First-principles data

With r²SCAN+rVV10, we obtain for the (041) surface of La2Ni2Cd [Cmmm] (no spin) a surface energy of 1.03 J/m².
With r²SCAN, we obtain for a (110)-oriented surface of SnRh2Mg [Fm-3m] a surface energy of 1.37 J/m².
With r²SCAN, we obtain for a (010)-oriented surface of SnLuBaS [Cmcm] a surface energy of 0.34 J/m².
With r²SCAN+rVV10, we obtain for a (01-11)-oriented surface of SnAlBaH [P3m1] (remark: may be polar) a surface energy of 0.96 J/m².
With r²SCAN, we obtain for the (10-12) surface of ThAuSi [P-6m2] a surface energy of 1.59 J/m².
With r²SCAN+rVV10, we obtain for a (001)-oriented surface of Pb2Pt5TiCs [P4/mmm] a surface energy of 0.38 J/m².
Calculations on a (0001)-oriented surface of HgTa2C [P63/mmc] with r²SCAN+rVV10 yield a surface energy of 2.05 J/m².
With r²SCAN+rVV10, we obtain for the (112) surface of TlF [P4/nmm] a surface energy of 0.29 J/m².